First-principles data

At the PBEsol level, In3GaN4 (space group Pm) shows a mean distance from the In site to its 4 nearest neighbours of 2.149 Å.

At the PBEsol level, InMo4S8 (space group F-43m) (remark: doubtful) shows a mean distance from the In site to its 4 nearest neighbours of 2.411 Å.

At the PBEsol level, In2GaBN4 (space group Pm) shows a mean distance from the In site to its 4 nearest neighbours of 2.128 Å.

According to PBEsol, In3ScN4 (space group Cm) has a mean distance from the In site to its 4 nearest neighbours of 2.159 Å.

According to PBE, Al7InN8 (space group Pm) has a mean distance from the In site to its 4 nearest neighbours of 2.108 Å.

According to PBE, Ga2InBN4 (space group Pm) has a mean distance from the In site to its 4 nearest neighbours of 2.154 Å.